Simulation summary

Calculations on Mg2LaYNi4Ga4 (C2/m) with r2SCAN yield a mean bond length at the La site for 14-fold coordination of 3.310 Å and a mean bond length at the Y site for 14-fold coordination of 3.280 Å.